Computed values

Q: What does a fit to the RPA's screening (on r2SCAN's bands) give for Cu$_{2}$SrO$_{2}$ [I4$_{1}$/amd]?
A: The inverse range of the screening is 1.34 Å⁻¹.

Task: estimate the a fit to the RPA's screening (on r2SCAN's bands) result for BiGeTe$_{3}$ [P$\bar{3}$1m].
Answer: inverse range of the screening 1.12 Å⁻¹

Q: What does a fit to the RPA's screening (on r2SCAN's bands) give for LaSBr [Pbca]?
A: The inverse range of the screening is 1.23 Å⁻¹.

Task: estimate the a fit to the RPA's screening (on r2SCAN's bands) result for forsterite (Mg$_{2}$SiO$_{4}$).
Answer: inverse range of the screening 1.44 Å⁻¹

Task: estimate the a fit to the RPA's screening (on r2SCAN's bands) result for wurtzite-derived MoZn$_{3}$N$_{4}$.
Answer: inverse range of the screening 1.39 Å⁻¹

Q: What does a fit to the RPA's screening (on r2SCAN's bands) give for Sb$_{2}$Se$_{2}$S [R$\bar{3}$m]?
A: The inverse range of the screening is 1.21 Å⁻¹.

Q: What does a fit to the RPA's screening (on r2SCAN's bands) give for Ag$_{2}$SrSiS$_{4}$ [I222]?
A: The inverse range of the screening is 1.29 Å⁻¹.

Q: What does a fit to the RPA's screening (on r2SCAN's bands) give for Au$_{2}$SiTeS$_{2}$ [Fmmm]?
A: The inverse range of the screening is 1.13 Å⁻¹.

Task: estimate the a fit to the RPA's screening (on r2SCAN's bands) result for Al$_{4}$GeO$_{8}$ [C2/m].
Answer: inverse range of the screening 1.46 Å⁻¹

Q: What does a fit to the RPA's screening (on r2SCAN's bands) give for chalcopyrite CdSiAs$_{2}$?
A: The inverse range of the screening is 1.20 Å⁻¹.

Q: What does a fit to the RPA's screening (on r2SCAN's bands) give for ZnAg$_{2}$SiTe$_{4}$ [I$\bar{4}$]?
A: The inverse range of the screening is 1.17 Å⁻¹.

Task: estimate the a fit to the RPA's screening (on r2SCAN's bands) result for ordered Ga$_{0.5}$Al$_{0.5}$As$_{0.5}$P$_{0.5}$ [I2$_{1}$2$_{1}$2$_{1}$].
Answer: inverse range of the screening 1.20 Å⁻¹

Task: estimate the a fit to the RPA's screening (on r2SCAN's bands) result for Cs2S2O6 [P63mc].
Answer: inverse range of the screening 1.32 Å⁻¹

Task: estimate the a fit to the RPA's screening (on r2SCAN's bands) result for BiAsSe$_{3}$ [Pnma].
Answer: inverse range of the screening 1.18 Å⁻¹

Task: estimate the a fit to the RPA's screening (on r2SCAN's bands) result for ZnRbCl$_{3}$ [P2$_{1}$].
Answer: inverse range of the screening 1.22 Å⁻¹

Q: What does a fit to the RPA's screening (on r2SCAN's bands) give for Zn4Si2O7(OH)2·H2O [Imm2]?
A: The inverse range of the screening is 1.36 Å⁻¹.

Task: estimate the a fit to the RPA's screening (on r2SCAN's bands) result for PbBe$_{2}$SiP$_{4}$ [I$\bar{4}$].
Answer: inverse range of the screening 1.25 Å⁻¹

Q: What does a fit to the RPA's screening (on r2SCAN's bands) give for AgSbSe [Pnma]?
A: The inverse range of the screening is 1.15 Å⁻¹.

Q: What does a fit to the RPA's screening (on r2SCAN's bands) give for BeZnTe$_{2}$ [P$\bar{4}$m2]?
A: The inverse range of the screening is 1.20 Å⁻¹.

Task: estimate the a fit to the RPA's screening (on r2SCAN's bands) result for zinc-blende Ge$_{0.5}$Si$_{0.5}$ [F$\bar{4}$3m].
Answer: inverse range of the screening 1.22 Å⁻¹

Task: estimate the a fit to the RPA's screening (on r2SCAN's bands) result for Li2SnTeO6 [Pnn2].
Answer: inverse range of the screening 1.43 Å⁻¹

Task: estimate the a fit to the RPA's screening (on r2SCAN's bands) result for Ca$_{2}$PN$_{3}$ [Cmce].
Answer: inverse range of the screening 1.42 Å⁻¹

Task: estimate the a fit to the RPA's screening (on r2SCAN's bands) result for Rb3TaO4 [Pnma].
Answer: inverse range of the screening 1.30 Å⁻¹

Q: What does a fit to the RPA's screening (on r2SCAN's bands) give for Pa$_{2}$Pb$_{2}$O$_{7}$ [Cmmm]?
A: The inverse range of the screening is 1.36 Å⁻¹.